Calculated properties

Cr2AlB2 (space group Cmmm) by DFT (r2SCAN) → magnetic moment 0.00 μB per atom
B9C2N9 (space group P-6m2) by r²SCAN+rVV10 → formation energy -1.27 eV per atom